Within HSE06 on r²SCAN+rVV10 geometries, layered hexagonal phase of ZnS with a cadmium cation fraction of 25%, constrained to stay flat (zero pressure, one Zn36Cd12S48 SQS) (remark: not checked against measurements) is found to have an energy relative to the wurtzite-type (B4) structure of 301.2 meV per formula unit.
Within PBEsol, sphalerite-type GaN with Be and Ti occupying 8.33% and 8.33% of the cation sublattice, respectively (zero pressure, one Ga40Be4Ti4N48 SQS) (remark: not checked against measurements) is found to have an energy relative to the wurtzite-type (B4) structure of 1.1 meV per formula unit.
Within LDA, silicon-doped rocksalt Zn0.67Mg0.33O, dopant site fraction 4.17%, compensating cation-vacancy site fraction 4.17% (zero pressure, one Zn28Mg16Si2O48 SQS) (remark: the same calculation in r2SCAN+rVV10 missed its lab check) is found to have an energy relative to the wurtzite-type (B4) structure of -2.0 meV per formula unit.
zinc blende AlN with Be on 16.7% of the cation sites and Sn on 16.7% of the cation sites (stress-free, one quasi-random Al32Be8Sn8N48 cell) was studied in LDA (remark: not checked against measurements), where its energy relative to the wurtzite-type (B4) structure equals 6.7 meV per formula unit.
NaCl-type GaN with 16.7% Li and 16.7% Ta substitution on the cation sublattice (zero pressure, one Ga32Li8Ta8N48 SQS) was studied in PBEsol (remark: the same calculation in r2SCAN+rVV10 missed its lab check), where its energy relative to the wurtzite-type (B4) structure equals 240.4 meV per formula unit.
Within LDA, zinc-blende ZnO doped with 8.33% Na on the cation sublattice and compensated by 4.17% vacancies on the O sublattice (zero pressure, one Zn44Na4O46 SQS) (remark: not checked against measurements) is found to have an energy relative to the wurtzite-type (B4) structure of 15.5 meV per formula unit.
ZB Zn0.67Mg0.33O containing gallium dopants on 4.17% of cation sites and compensating cation vacancies at a site fraction of 2.08% (zero pressure, one Zn29Mg16Ga2O48 SQS) was studied in r²SCAN+rVV10 (remark: not checked against measurements), where its energy relative to the wurtzite-type (B4) structure equals 35.2 meV per formula unit.
Within r2SCAN, NaCl-type AlN with 12.5% Mg and 12.5% Zr substitution on the cation sublattice (zero pressure, one Al36Mg6Zr6N48 SQS) (remark: the same calculation in r2SCAN+rVV10 missed its lab check) is found to have an energy relative to the wurtzite-type (B4) structure of 275.8 meV per formula unit.
sphalerite-type AlN with Be and Ti occupying 16.7% and 16.7% of the cation sublattice, respectively (zero pressure, one Al32Be8Ti8N48 SQS) was studied in HSE06 on r²SCAN+rVV10 geometries (remark: not checked against measurements), where its energy relative to the wurtzite-type (B4) structure equals 47.1 meV per formula unit.
Within HSE06 on r²SCAN+rVV10 geometries, planar-constrained hexagonal h-GaN with 4.17% of the cations replaced by Zn and 4.17% by Ge (zero pressure, one Ga44Zn2Ge2N48 SQS) (remark: not checked against measurements) is found to have an energy relative to the wurtzite-type (B4) structure of 481.0 meV per formula unit.
NaCl-type AlN with 12.5% Zn and 12.5% Ge substitution on the cation sublattice (zero pressure, one Al36Zn6Ge6N48 SQS) was studied in r²SCAN+rVV10 (remark: this method missed its lab check), where its energy relative to the wurtzite-type (B4) structure equals 438.0 meV per formula unit.
Within r2SCAN, layered hexagonal (held flat) GaN with Li on 16.7% of the cation sites and Nb on 16.7% of the cation sites (stress-free, one quasi-random Ga32Li8Nb8N48 cell) (remark: not checked against measurements; a structure has almost no gap, so the k-mesh may be too coarse) is found to have an energy relative to the wurtzite-type (B4) structure of 174.7 meV per formula unit.
Within PBEsol, zinc blende AlN with Li on 8.33% of the cation sites and P on 8.33% of the cation sites (stress-free, one quasi-random Al40Li4P4N48 cell) (remark: not checked against measurements) is found to have an energy relative to the wurtzite-type (B4) structure of -35.3 meV per formula unit.
Within HSE06 on r²SCAN+rVV10 geometries, rock salt AlN with Mg on 12.5% of the cation sites and compensating vacancies on 4.17% of the N sites (stress-free, one quasi-random Al42Mg6N46 cell) (remark: the same calculation in r2SCAN+rVV10 missed its lab check) is found to have an energy relative to the wurtzite-type (B4) structure of 196.8 meV per formula unit.
Within HSE06 on r²SCAN+rVV10 geometries, planar-constrained hexagonal h-AlN with 16.7% of the cations replaced by Be and 16.7% by Zr (zero pressure, one Al32Be8Zr8N48 SQS) (remark: not checked against measurements) is found to have an energy relative to the wurtzite-type (B4) structure of 163.0 meV per formula unit.
NaCl-type AlN with 12.5% Be and 12.5% Ge substitution on the cation sublattice (zero pressure, one Al36Be6Ge6N48 SQS) was studied in HSE06 on r²SCAN+rVV10 geometries (remark: the same calculation in r2SCAN+rVV10 missed its lab check), where its energy relative to the wurtzite-type (B4) structure equals 428.2 meV per formula unit.
rock salt GaN with Dy on 4.17% of the cation sites (stress-free, one quasi-random Ga46Dy2N48 cell) was studied in r2SCAN (remark: the same calculation in r2SCAN+rVV10 missed its lab check), where its energy relative to the wurtzite-type (B4) structure equals 880.7 meV per formula unit.
Within HSE06 on r²SCAN+rVV10 geometries, rock salt Al0.75Sc0.25N with Zn on 4.17% of the cation sites and Zr on 4.17% of the cation sites (stress-free, one quasi-random Al32Sc12Zr2Zn2N48 cell) (remark: the same calculation in r2SCAN+rVV10 missed its lab check) is found to have an energy relative to the wurtzite-type (B4) structure of 158.6 meV per formula unit.
Within r2SCAN, NaCl-type AlN with 4.17% Mg and 4.17% Ge substitution on the cation sublattice (zero pressure, one Al44Mg2Ge2N48 SQS) (remark: the same calculation in r2SCAN+rVV10 missed its lab check) is found to have an energy relative to the wurtzite-type (B4) structure of 364.1 meV per formula unit.
zinc blende Al0.75Sc0.25N:P with P on 2.08% of anion sites (zero pressure, one Al36Sc12PN47 SQS) was studied in HSE06 on r²SCAN+rVV10 geometries (remark: not checked against measurements), where its energy relative to the wurtzite-type (B4) structure equals 103.1 meV per formula unit.
Within r²SCAN+rVV10, sphalerite-type AlN with Li and P occupying 16.7% and 16.7% of the cation sublattice, respectively (zero pressure, one Al32Li8P8N48 SQS) (remark: not checked against measurements) is found to have an energy relative to the wurtzite-type (B4) structure of -47.5 meV per formula unit.
sphalerite-type AlN with Ca and Ge occupying 16.7% and 16.7% of the cation sublattice, respectively (zero pressure, one Al32Ca8Ge8N48 SQS) was studied in r2SCAN (remark: not checked against measurements), where its energy relative to the wurtzite-type (B4) structure equals 53.6 meV per formula unit.
Within HSE06 on r²SCAN+rVV10 geometries, zinc blende GaN with Mg on 25% of the cation sites and Sn on 25% of the cation sites (stress-free, one quasi-random Ga24Mg12Sn12N48 cell) (remark: not checked against measurements) is found to have an energy relative to the wurtzite-type (B4) structure of 23.5 meV per formula unit.
NaCl-type GaN with 25% Be and 25% Si substitution on the cation sublattice (zero pressure, one Ga24Be12Si12N48 SQS) was studied in HSE06 on r²SCAN+rVV10 geometries (remark: the same calculation in r2SCAN+rVV10 missed its lab check), where its energy relative to the wurtzite-type (B4) structure equals 870.1 meV per formula unit.